## Zn2Se7 (C2)
r²SCAN+rVV10 results
computed energy band gap: 0.99 eV

## CdPdF4 (I4/mcm)
HSE06 results
computed energy band gap: 3.37 eV

## Nb5Ni4P4 (I4/m)
r²SCAN+rVV10 results
computed energy band gap: 0.00 eV

## LiAsTe2 (Cc)
HSE06 results
computed energy band gap: 0.63 eV

## TiIrGa (Pnma)
PBE results
computed energy band gap: 0.00 eV

## chalcopyrite GaAlAs2 (I-42d)
HSE06 results
computed energy band gap: 2.02 eV

## Hf2Ir2GeSe (P-4m2)
HSE06 results
computed energy band gap: 0.00 eV

## CsZnAlF6 (Imma)
r2SCAN results
computed energy band gap: 5.87 eV